First-principles data

| Compound | Symmetry | System | Method | Remark | Result |
|---|---|---|---|---|---|
| Sc4AsBi3 | Cmmm | - | v2-sregTM | - | electronic density of states near the Fermi level (within about 0.4 eV) 0.236 states/eV per atom |
| tetragonal Y$_2$Pt$_2$Ga | P4/mbm | - | DFT-PBEsol | - | electronic density of states near the Fermi level (within about 0.4 eV) 0.651 states/eV per atom |
| tetragonal CaTiIr$_2$Ge | I$\bar{4}$m2 | - | DFT-PBEsol | - | electronic density of states near the Fermi level (within about 0.4 eV) 0.677 states/eV per atom |
| trigonal TaSi$_2$ | P3$_2$12 | tin dopant on a tantalum site, 1 in 9 | optPBE-vdW | - | electronic density of states near the Fermi level (within about 0.4 eV) 0.322 states/eV per atom |
| C54 TiSi$_2$ | - | gadolinium dopant on a titanium site, 1 in 12 | DFT (r2SCAN) | - | electronic density of states near the Fermi level (within about 0.4 eV) 0.381 states/eV per atom; spin polarization ratio near the Fermi energy -2.38 %; net μ$_{spin}$ per cell 7.295 μ_B; largest single-site spin moment (m$_{max}$) 7.015 μ_B |
| tetragonal LaNiAgSi$_2$ | P4/nmm | neutral silver vacancy, 30-atom cell | hybrid DFT (HSE06) | - | electronic density of states near the Fermi level (within about 0.4 eV) 0.316 states/eV per atom |
| Be12Nb | I4/mmm | - | MS-PBEl | - | electronic density of states near the Fermi level (within about 0.4 eV) 0.193 states/eV per atom |
| tetragonal CrAu$_{12}$In$_3$ | P4/mmm | cadmium dopant on an indium site (site 1 of 2), 1 in 6 | r²SCAN+rVV10 | - | electronic density of states near the Fermi level (within about 0.4 eV) 0.342 states/eV per atom; spin polarization ratio near the Fermi energy 0.66 %; net μ$_{spin}$ per cell 8.859 μ_B; largest single-site spin moment (m$_{max}$) 4.019 μ_B |
| MnFe2Si | Fm-3m | - | DFT (LDA) | - | electronic density of states near the Fermi level (within about 0.4 eV) 0.901 states/eV per atom; spin polarization ratio near the Fermi energy 77.82 %; largest single-site spin moment (m$_{max}$) 2.333 μ_B |
| hexagonal LaPd$_6$Si$_4$ | P$\bar{6}$m2 | bismuth dopant on a silicon site (9-fold site), 1 in 12 | DFT-PBEsol | - | electronic density of states near the Fermi level (within about 0.4 eV) 0.457 states/eV per atom |
| PdCu6Zn | P-6m2 | Sn substituting for Zn, 1 in 6 | DFT-PBEsol | - | electronic density of states near the Fermi level (within about 0.4 eV) 0.327 states/eV per atom |
| tetragonal Ba$_2$MgAg$_3$Sn$_4$ | P$\bar{4}$m2 | neutral nitrogen interstitial, 30-atom cell | HSEsol | - | electronic density of states near the Fermi level (within about 0.4 eV) 0.364 states/eV per atom |
| D022 NbAl$_3$ | - | palladium dopant on an aluminum site (site 1 of 2), 1 in 27 | DFT-PBEsol | - | electronic density of states near the Fermi level (within about 0.4 eV) 0.335 states/eV per atom |
| tetragonal Ru$_2$AlSi | P4/mmm | - | r²SCAN+SOC | - | electronic density of states near the Fermi level (within about 0.4 eV) 0.413 states/eV per atom |
| tetragonal Ti$_3$TaRu$_2$ | P4/mmm | - | HISS | - | electronic density of states near the Fermi level (within about 0.4 eV) 0.448 states/eV per atom |
| Pt4ZnIn2Ga | Fmm2 | - | DFT (r2SCAN) | - | electronic density of states near the Fermi level (within about 0.4 eV) 0.372 states/eV per atom |
| cubic Li$_2$PdSb | F$\bar{4}$3m | neutral palladium-on-lithium antisite defect (next to 4 Li and 4 Pd), 32-atom cell | DFT (r2SCAN) | - | electronic density of states near the Fermi level (within about 0.4 eV) 0.321 states/eV per atom |
| trigonal Hf$_3$Ta$_2$NbC$_6$ | P$\bar{3}$m1 | lead dopant on a hafnium site (site 2 of 2), 1 in 9 | DFT (r2SCAN) | - | electronic density of states near the Fermi level (within about 0.4 eV) 0.277 states/eV per atom |
| tetragonal RhPt$_3$Zn$_4$ | P4/mmm | palladium dopant on a platinum site (site 2 of 3), 16.7% Pd | DFT (r2SCAN) | - | electronic density of states near the Fermi level (within about 0.4 eV) 0.232 states/eV per atom |
| Na3Li3Zn2NiO6 | P31m | - | LDA+U | - | electronic density of states near the Fermi level (within about 0.4 eV) 0.181 states/eV per atom; spin polarization ratio near the Fermi energy -99.97 %; largest single-site spin moment (m$_{max}$) 1.597 μ_B |
| L12 Ni$_3$Sn | Pm$\bar{3}$m | - | OFR2 | - | electronic density of states near the Fermi level (within about 0.4 eV) 0.828 states/eV per atom |
| Zr3Ni2Si4 | C2/m | Hf substituting for Zr (13-fold site), 1 in 9 | DFT (r2SCAN) | - | electronic density of states near the Fermi level (within about 0.4 eV) 0.376 states/eV per atom |
| tetragonal Cu$_2$InO$_4$ | I4$_1$/a | - | BEEF-vdW | - | electronic density of states near the Fermi level (within about 0.4 eV) 0.416 states/eV per atom; spin polarization ratio near the Fermi energy 24.58 %; largest single-site spin moment (m$_{max}$) 0.165 μ_B |
| orthorhombic Si$_3$CGe$_2$ | Imm2 | neutral carbon vacancy, 30-atom cell | DFT-PBEsol | - | electronic density of states near the Fermi level (within about 0.4 eV) 0.165 states/eV per atom |
| Ag2Cu | P-3m1 | Pb substituting for Ag (site 2 of 3), 1 in 24 | hybrid DFT (HSE06) | - | electronic density of states near the Fermi level (within about 0.4 eV) 0.240 states/eV per atom |
| La2ZnGe | Fm-3m | neutral H interstitial, 32-atom cell | vdW-DF2 | - | electronic density of states near the Fermi level (within about 0.4 eV) 0.785 states/eV per atom |
| orthorhombic Co$_2$NiAgAl$_4$ | Cmmm | neutral aluminum-on-nickel antisite defect, 32-atom cell | DFT (LDA) | - | electronic density of states near the Fermi level (within about 0.4 eV) 0.486 states/eV per atom |
| famatinite Cu$_3$SbS$_4$ | - | - | BEEF-vdW | - | electronic density of states near the Fermi level (within about 0.4 eV) 0.294 states/eV per atom |
| tetragonal LaYPo$_2$ | P4/mmm | - | LDA+SOC | - | electronic density of states near the Fermi level (within about 0.4 eV) 0.789 states/eV per atom |
| tetragonal Ag$_3$CuZn$_{12}$ | P4/mmm | mercury dopant on a silver site (site 2 of 2), 16.7% Hg | DFT (r2SCAN) | doubtful: the k-mesh, or the interpolation on it, may be too coarse | electronic density of states near the Fermi level (within about 0.4 eV) 0.283 states/eV per atom |
| orthorhombic PdAu$_2$Ag$_5$ | Pbam | - | hybrid DFT (HSE06) | - | electronic density of states near the Fermi level (within about 0.4 eV) 0.238 states/eV per atom |
| cubic PtSi$_2$ | Fm$\bar{3}$m | - | DFT-PBEsol | - | electronic density of states near the Fermi level (within about 0.4 eV) 0.314 states/eV per atom |